Computed values

| Compound | Symmetry | System | Functional | Remark | Result |
|---|---|---|---|---|---|
| gas-phase reaction SiF3(OCH2CF3) → SiF3 + OCH2CF3 | - | - | ωB97M(2)//PBE0-D3(BJ) | not checked against measurements | BDE at 298 K 522.0 kJ/mol |
| a free-standing (100) film of 8 cation layers cut from rock salt (Fm-3m) MgO | - | 2×2 cell, with 2 NH3 taken up on each face per 35 Å² cell | one-shot HSE06 on r2SCAN+rVV10 orbitals and geometries | not checked against measurements; sensitive to the arrangement of H | ionisation potential shift relative to the clean slab (measured from the bulk valence band maximum, averaged over the two faces) -1.90 eV |
| SiH3CH3(ads) on NiSi(111) with Ni/Si termination | - | - | detailed balance with unit sticking on rev-vdW-DF2 | this method missed its lab check on binding energies | log10(k_des/s⁻¹) at 200 °C 11.1; log10(k_des/s⁻¹) at 300 °C 11.7; log10(k_des/s⁻¹) at 400 °C 12.0 |
| filled β-Mn-type Mo3Pt2N | - | r2SCAN lattice parameters and atomic positions | r2SCAN + spin-orbit coupling | - | v_F (Fermi-surface average) 1.95 ×10⁵ m/s |
| aqueous conversion of [Zn(C4H4O6)(H2O)5] (octahedral, singlet, ligand bound by 1 carboxyl O, protonated at alcohol O ×2) to [Zn(C4H4O6)(H2O)4] (octahedral, singlet, ligand bound by 2 carboxyl O, protonated at alcohol O ×2) | - | balanced by liquid water; ligand, in any protonation state: L-tartrate | PBE0-D3(BJ)/SMD//B3LYP-D4 with no outer waters | not checked against measurements | Gibbs energy change under standard-state conditions at 25 °C 4.0 kJ/mol |
| gas-phase oxidative addition MoCp(CO)(NO) + CH3OH → MoH(CH3O)Cp(CO)(NO) | - | - | ωB97X-D3(BJ) | - | length of the reacting O–H bond in the second reactant 0.96 Å; second-reactant Mayer bond order for the O–H bond that undergoes reaction 0.98; Hirshfeld charge on O in the second reactant -0.26 e |
| gas-phase reaction AsH2(NMe2) → AsH2 + NMe2 | - | - | a collision-limit estimate on CCSD(T)//PBE0-D3(BJ) | not checked against measurements | upper-bound log10 k(p→∞) at 200 °C, with k in s⁻¹ -6.4; upper-bound log10 k(p→∞) at 300 °C, with k in s⁻¹ -2.1; upper-bound log10 k(p→∞) at 400 °C, with k in s⁻¹ 1.0 |
| bare a-HfO2 slab | - | ligand transfer O* + SF4 → O-SF3* + F*, which hands F to a top Hf atom (originally bonded to 5 O), 1.19 nm^2 surface supercell | r2SCAN+rVV10 | one patch of a glass that a learned potential made | d(F–Hf) of the new bond in the product 1.91 Å; d(S–O) of the new bond in the product 1.66 Å |
| gas-phase ion-pair formation e⁻ + c-C4H6F2 → C4H6F⁺ (SMILES F[C]1CCC1) + F⁻ + e⁻ | - | parent molecule: 1,1-difluorocyclobutane | CCSD(T)//ωB97X-D3(BJ) | not checked against measurements | thermodynamic energy threshold E_thr at 0 K 8.98 eV |
| intergranular diffusion of boron along the Σ3(112)[1-10] symmetrical tilt boundary of bcc molybdenum | - | - | DFT (PBEsol) | the same calculation in r2SCAN missed its lab check | activation energy for migration of interstitial B along [1-10] 1.80 eV; activation energy for migration of interstitial B along [11-1] 1.81 eV |
| the gas-phase dissociative ionization e⁻ + Sn(O2CH) → Sn + O2CH⁺ (rearranged) + 2 e⁻ | - | - | ωB97M-V//ωB97X-D3(BJ) | not checked against measurements; an atom's spin-orbit lowering may be too small | thermodynamic energy threshold E_thr at 0 K 11.59 eV |
| breaking of the In-Sb bond in a cluster model of InSb, In(OH)2(H2O)-SbH2, on reaction with H3PO4 in the aqueous phase | - | extra explicit waters: 3, etchant: 1 M, path: new group binds to the metal first | ωB97M-V/SMD//B3LYP-D4 | this method missed its lab check; the change with temperature is unreliable; the metal has fewer neighbors than in many solids, so may react far more easily than its film; the metal may hold too few waters; ωB97M-V's barriers on metals are below measured ones | Δ‡G at 80 °C (greatest increase from the reactants or any preceding local minimum) 121.7 kJ/mol; log10(k_Eyring/s⁻¹) per bond at 80 °C with 1 mol/L etchant -5.1; Δ‡G at 160 °C (greatest increase from the reactants or any preceding local minimum) 122.4 kJ/mol; log10(k_Eyring/s⁻¹) per bond at 160 °C with 1 mol/L etchant -1.8 |
| F-substituted α-quartz SiO2(0001) (0.7 O nm⁻² removed from the clean siloxane surface, 2 F added per O removed) | - | reaction O(surface) + 2 HF(g) → 2 F(surface) + H2O(g), 1.44 nm^2 surface supercell | RPBE//r2SCAN+rVV10 | not checked against measurements | ΔE_r averaged over coverage from 0 to this value -1.78 eV |
| Ti(OiPr)4 adsorbed on amorphous Al2O3 with 7.2 OH per nm² | - | molecular adsorption, coverage 0.45 nm⁻² | r2SCAN+rVV10 | one small patch, and a learned potential made the glass; the surface is metastable, as it has a lower form; a bond of the surface opens | shortest Ti(adsorbate)-O(surface) bond length 2.28 Å; shortest O(adsorbate)-Al(surface) bond length 1.84 Å; largest Ti-O bond length change, adsorbed minus free molecule 0.178 Å; largest C-O bond length change, adsorbed minus free molecule 0.041 Å; largest C-H bond length change, adsorbed minus free molecule -0.010 Å |
| Al1 Co1 | Pm-3m, no. 221 | free-standing wire, 0.55 nm across and running along [100],, modeled as a periodic Al3Co3 cell of 6 atoms | DFT (PBEsol) | this method missed its lab check on elements' work functions | work function Φ 4.16 eV |
| surface reaction CH2(a) → CH(a) + H(a) on Ir(111) at a pre-existing CH coverage of 7.8 nm⁻² | - | cell cross-section 1.03 nm^2 | harmonic transition-state theory on RPBE//rev-vdW-DF2 | - | decadic logarithm of the forward rate coefficient in s⁻¹ at 200 °C 10.7; decadic logarithm of the forward rate coefficient in s⁻¹ at 300 °C 11.1; decadic logarithm of the forward rate coefficient in s⁻¹ at 400 °C 11.4; common logarithm of the rate constant of the back reaction in s⁻¹ per site, at 300 °C and unit coverages 9.0 |
| amorphous Mo2C | - | without spin | DFT (r2SCAN) | not checked against measurements; a learned potential made the glass | mass density (ρ_m) 9.02 g/cm^3; density of states at the Fermi level 0.53 states/(eV atom) |
| β-Ga2O3 | - | Zr atom occupying a Ga lattice site (ZrGa), octahedrally coordinated Ga site, q = +1 | hybrid DFT (HSE06) | - | Zr–O interatomic distance (2 closest O neighbours) 2.02 Å; force constant k of the Zr–O stretch (2 nearest O atoms) 11.2 eV/Å²; Zr–O distance (3rd nearest O atom) 2.04 Å; k_stretch(Zr–O) for the 3rd nearest O 9.6 eV/Å²; 4th shortest Zr–O interatomic distance 2.12 Å; Zr–O stretching force constant for the 4th nearest O atom 5.9 eV/Å² |
| Hf1 O4 Zr1 | Pc, no. 7 | F–H defect pair (F_{O}–H_{i}), polar orthorhombic phase, Hf and Zr in alternate (001) planes, charge +1, spin 1/2, on the O site with 1 Hf and 2 Zr at a mean 2.11 Å, about C1 symmetry, nucleus: Zr with 6 O at 2.10 to 2.40 Å and 1 F at 2.20 Å, with the most spin | PBEsol on HSE06 geometries | this charge is never the stable one | N↑ − N↓ in the atom's Voronoi cell 0.347 electrons |
| non-crystalline In-Ga oxide of metal composition In:Ga = 1:1 | - | O atom (bonded to 2 In and 1 Ga; 3.40 Å from the defect) at interstitial H (charge +1; as a hydroxyl; nearest metals In at 2.7 Å, In at 2.7 Å, In at 2.7 Å, Ga at 3.0 Å and In at 3.3 Å) | DFT (r2SCAN) | such values missed their lab check; a learned potential made the glass | C_Q(¹⁷O) 5.46 MHz; quadrupolar asymmetry 0.23 |
| a shorted capacitor of polar (Pca21) Hf0.5Zr0.5O2 (001) between Mo(110) electrodes | - | 8 cation planes thick, ordered alloy, bcc Mo strained to fit the film, abrupt single-domain model, polarization counted from cubic fluorite, with 1/2 H added for each outermost cation at its top interface, polarized away from the top interface | r2SCAN+rVV10 | not checked against measurements | out-of-plane polarization ratio P_mid-film/P_bulk 99 % |
| aqueous [Ti(SO4)(H2O)5]²⁺ | - | pentagonal bipyramidal, singlet, ligand bound by 2 sulfuryl O; ligand, in any protonation state: sulfate | B3LYP-D4/C-PCM with no outer waters | - | shortest bond length from Ti to the ligand's sulfuryl O 1.967 Å; longest bond length from Ti to the ligand's sulfuryl O 1.983 Å; shortest bond distance between titanium and an aqua ligand 2.014 Å; max. titanium–water bond length r(Ti–O_w) 2.131 Å |
| second transition state in the aqueous cleavage of the Si-Si bond of SiH2(OH)-SiH3 (a cluster model of silicon) by F⁻ | - | 3 further explicit waters, etchant at 1 mol/L, associative path; at this point: Si-Si breaks | B3LYP-D4/C-PCM | - | r(Si–Si_leaving) 3.087 Å; abs(ν_imag) 85 1/cm |
| an extra N atom in amorphous Ta4N5 | - | in one cell, at the most stable site, with nearby atoms Ta 1.98, Ta 1.99, Ta 2.05, Ta 2.07 Å away | DFT (r2SCAN) | a learned potential made the glass | lowest of the three local vibrational mode (LVM) frequencies of N in the frozen host 507 1/cm; vibrational wavenumber of N in the frozen host (intermediate of three modes) 644 1/cm; wavenumber of the highest of three localised nitrogen modes in a rigid host 777 1/cm |
| adsorbate-free Si(100) with buckled Si-Si dimers in a p(2×2) arrangement | - | C atom (in CH3; bonded to 3 H, and to Si of the surface) of reacted Pt(MeCp)Me3 (split into C8H13Pt (on Si) and CH3 (on Si)), adsorption density 0.85 nm⁻² | HSE06 ΔSCF on r2SCAN+rVV10 geometries | its lab check passed, but had no case like this; other products may be lower | C 1s XPS binding energy referred to the vacuum level of the surface before adsorption and calibrated to a single measured peak 289.09 eV |
| non-crystalline In–Ga–Zn oxide with [In]:[Ga]:[Zn] = 2:2:1 | - | O atom (bonded to 2 In and 1 Ga; 2.69 Å from the defect) at interstitial H (charge -1; as a hydroxyl; nearest metals Zn at 2.5 Å, Ga at 2.5 Å, In at 2.7 Å, Ga at 2.8 Å and Ga at 2.8 Å) | HSE06 on r2SCAN geometries | such values missed their lab check; a learned potential made the glass; metals trap two of the electrons, and in HSE06 such forms are almost never as stable as charge +1 | C_Q(¹⁷O) 5.93 MHz |
| WF6/wz-ZnO(10-10), hydroxylated (terminal OH: 3.0 nm⁻², bridging OH: 3.0 nm⁻², H2O: 3.0 nm⁻²) | - | molecular adsorption, coverage 0.75 nm⁻² | r2SCAN+rVV10 | a bond of the surface opens | shortest F(adsorbate)-Zn(surface) bond length 2.01 Å; shortest W(adsorbate)-O(surface) bond length 1.77 Å; shortest H-bond distance r(H···F), surface O-H donor 1.60 Å; largest W-F bond length change, adsorbed minus free molecule 0.266 Å |
| c-In2O3 | - | B atom occupying an In lattice site (BIn), 24d Wyckoff site with 6 oxygen neighbors, average site–O distance 2.19 Å | DD-RSH-CAM | the carriers may be the host's own; a charge may not be stable | maximum stable charge state 4 e |
| non-crystalline Ga-Zn oxide of metal composition Ga:Zn = 1:1 | - | Ga atom (neighbours O at 1.81, 1.83, 1.85 and 1.92 Å; nearest metal Zn at 2.78 Å; 3.01 Å from the defect) at interstitial H (charge 0; as H on metal; nearest metals Zn at 1.7 Å, Zn at 2.0 Å, Ga at 3.0 Å, Ga at 3.1 Å and Ga at 3.1 Å) | DFT (r2SCAN) | a learned potential made the glass; this form is never the stable one in HSE06 | s-orbital spin population in the atom's PAW sphere -0.001 electrons; l = 1 projected spin population in the atom's PAW augmentation sphere -0.002 electrons; d-projected spin population within the atomic PAW sphere 0.002 electrons |
| regular Si-Si bond with added H and OH near the interface of nitrided SiO2 on Si(001) | - | d_int = 1.2 Å (in Si, from interface #1) | TASK | one site in one model; one charge is only metastable; a lower structure may be missing; includes a wider rearrangement of the stack; the same calculation in HSE06 missed its lab check | defect level (+2/0) above E_V of silicon -1.12 eV; defect level (+1/0) above E_V of silicon -3.10 eV |
| clean (0001) surface of cobalt | - | Cl atom (in Cl3MoO; bonded to Mo, and to 2 Co of the surface) of the adsorbed product of the step MoOCl4 → MoOCl3* + Cl*, adsorption density 1.19 nm⁻² | r2SCAN ΔSCF on r2SCAN+rVV10 geometries | not checked against measurements; the product may have lower forms | Cl 2p3/2 binding energy shift relative to Cl bonded to Mo in gas-phase MoOCl4 (work function of the adsorbate-free surface added) -2.20 eV; Cl 2p3/2 binding-energy shift excluding final-state relaxation, relative to Cl bound to Mo in gaseous MoOCl4 and aligned to the vacuum level by adding the adsorbate-free work function 0.13 eV; screening term in ΔE_B(Cl 2p3/2) relative to Mo-bound Cl in MoOCl4(g), with the adsorbate-free work function φ added to the Fermi-referenced E_B -2.33 eV |
| Rh-substituted CoSi2(111) (Si-terminated, one Si → Rh, site depth 1.5 Å) | - | - | rev-vdW-DF2 | - | height h of Rh above the top atoms of the bare surface -1.39 Å; distance of Rh from the ideal lattice position 0.07 Å; nearest-neighbor Rh–Co distance 2.35 Å; nearest-neighbor Rh–Si distance 2.59 Å; net Bader charge of Rh -0.38 e; Δr_max (host atoms) 0.06 Å |